First-principles data

Within DFT-r2SCAN, Hf3BaN4 (space group P63/mmc, No. 194) is found to have a Ba 5p orbital occupancy per atom of 5.8, an EF-referenced center of mass of the occupied Ba 5p partial DOS of -13.98 eV, a Hf 5d orbital occupancy per atom of 2.2, an EF-referenced center of mass of the occupied Hf 5d partial DOS of -4.68 eV, a N 2p orbital occupancy per atom of 4.2 and an EF-referenced center of mass of the occupied N 2p partial DOS of -4.76 eV.
Within r2SCAN+U, MnSbO6P (space group Pbcn, No. 60) is found to have a P 3p orbital occupancy per atom of 1.1, a VBM-referenced center of mass of the occupied P 3p partial DOS of -6.17 eV, an O 2p orbital occupancy per atom of 5.1 and a VBM-referenced center of mass of the occupied O 2p partial DOS of -3.61 eV.
Within DFT-r2SCAN, Pt2Ni6Cr (space group C2/m, No. 12) is found to have a Cr 3d orbital occupancy per atom of 5.1, an EF-referenced center of mass of the occupied Cr 3d partial DOS of -2.03 eV, a Ni 3d orbital occupancy per atom of 8.8, an EF-referenced center of mass of the occupied Ni 3d partial DOS of -2.09 eV, a Pt 5d orbital occupancy per atom of 9.0 and an EF-referenced center of mass of the occupied Pt 5d partial DOS of -3.98 eV.
Within DFT-r2SCAN, Nd2SiO4Se (space group Pbcm, No. 57) is found to have a Nd 5d orbital occupancy per atom of 1.3, a VBM-referenced center of mass of the occupied Nd 5d partial DOS of -4.31 eV, a Si 3p orbital occupancy per atom of 0.9, a VBM-referenced center of mass of the occupied Si 3p partial DOS of -6.37 eV, an O 2p orbital occupancy per atom of 5.0 and a VBM-referenced center of mass of the occupied O 2p partial DOS of -4.76 eV.
Ba3Si2As4 (space group C2/c, No. 15) was studied in r2SCAN+rVV10, where its Ba 5p orbital occupancy per atom equals 6.0, its VBM-referenced center of mass of the occupied Ba 5p partial DOS equals -12.99 eV, its Si 3p orbital occupancy per atom equals 2.5, its As 4s orbital occupancy per atom equals 1.7, its VBM-referenced center of mass of the occupied As 4s partial DOS equals -9.70 eV and its As 4p orbital occupancy per atom equals 4.4.
NiCu2BS4 (space group I-4, No. 82) was studied in DFT-r2SCAN, where its Cu 3d orbital occupancy per atom equals 9.6, its EF-referenced center of mass of the occupied Cu 3d partial DOS equals -2.39 eV, its Ni 3d orbital occupancy per atom equals 8.5, its EF-referenced center of mass of the occupied Ni 3d partial DOS equals -2.61 eV, its B 2p orbital occupancy per atom equals 2.3 and its S 3p orbital occupancy per atom equals 4.6.
Within DFT-r2SCAN, Y5Pt3 (space group P63/mcm) is found to have an Y 4d orbital occupancy per atom of 2.0, an EF-referenced center of mass of the occupied Y 4d partial DOS of -2.27 eV, a Pt 5d orbital occupancy per atom of 9.0 and an EF-referenced center of mass of the occupied Pt 5d partial DOS of -3.68 eV.
Within DFT-r2SCAN, Sn2Au3La (space group Immm, No. 71) is found to have a Sn 5s orbital occupancy per atom of 1.5, an EF-referenced center of mass of the occupied Sn 5s partial DOS of -7.28 eV, a Sn 5p orbital occupancy per atom of 2.8 and an EF-referenced center of mass of the occupied Sn 5p partial DOS of -2.99 eV.
Within r2SCAN+rVV10, Bi2Sn5S8 (space group P-3m1) is found to have a Bi 6s orbital occupancy per atom of 2.0, an EF-referenced center of mass of the occupied Bi 6s partial DOS of -11.20 eV, a Bi 6p orbital occupancy per atom of 2.2, a Sn 5s orbital occupancy per atom of 1.9, an EF-referenced center of mass of the occupied Sn 5s partial DOS of -6.14 eV and a Sn 5p orbital occupancy per atom of 1.7.
Within DFT-r2SCAN, h-yttrium indium oxide is found to have an O 2p orbital occupancy per atom of 5.0 and a VBM-referenced center of mass of the occupied O 2p partial DOS of -1.66 eV.
RhZnIn (space group P-62m) was studied in DFT-r2SCAN, where its In 5p orbital occupancy per atom equals 2.2 and its EF-referenced center of mass of the occupied In 5p partial DOS equals -3.73 eV.
FeSO3·3H2O (space group P21/c) was studied in r2SCAN+U+rVV10, where its Fe 3d orbital occupancy per atom equals 6.2, its VBM-referenced center of mass of the occupied Fe 3d partial DOS equals -3.17 eV, its H 1s orbital occupancy per atom equals 0.4, its VBM-referenced center of mass of the occupied H 1s partial DOS equals -8.81 eV, its S 3p orbital occupancy per atom equals 2.1 and its VBM-referenced center of mass of the occupied S 3p partial DOS equals -6.15 eV.
Within r2SCAN+rVV10, RbUS3 (space group Pm-3m) is found to have a Rb 4p orbital occupancy per atom of 6.0, a VBM-referenced center of mass of the occupied Rb 4p partial DOS of -10.11 eV, a U 6d orbital occupancy per atom of 2.7, a U 5f orbital occupancy per atom of 2.9, a VBM-referenced center of mass of the occupied U 5f partial DOS of -1.09 eV and a S 3p orbital occupancy per atom of 4.5.
Within DFT-r2SCAN, MnRhAu2 (space group P4/mmm) is found to have a Mn 3d orbital occupancy per atom of 5.4, an EF-referenced center of mass of the occupied Mn 3d partial DOS of -3.08 eV, a Rh 4d orbital occupancy per atom of 8.6, an EF-referenced center of mass of the occupied Rh 4d partial DOS of -1.76 eV, an Au 5d orbital occupancy per atom of 9.7 and an EF-referenced center of mass of the occupied Au 5d partial DOS of -4.70 eV.
GaNiSi (space group F-43m, No. 216) was studied in DFT-r2SCAN, where its Ni 3d orbital occupancy per atom equals 8.9, its EF-referenced center of mass of the occupied Ni 3d partial DOS equals -2.72 eV, its Ga 4s orbital occupancy per atom equals 1.1, its EF-referenced center of mass of the occupied Ga 4s partial DOS equals -7.21 eV, its Ga 4p orbital occupancy per atom equals 2.2 and its EF-referenced center of mass of the occupied Ga 4p partial DOS equals -4.55 eV.
Within r2SCAN+U, TaWO5 (space group C2/c) is found to have a Ta 5d orbital occupancy per atom of 2.3, a VBM-referenced center of mass of the occupied Ta 5d partial DOS of -4.85 eV, a W 5d orbital occupancy per atom of 3.2, a VBM-referenced center of mass of the occupied W 5d partial DOS of -4.35 eV, an O 2p orbital occupancy per atom of 4.9 and a VBM-referenced center of mass of the occupied O 2p partial DOS of -3.67 eV.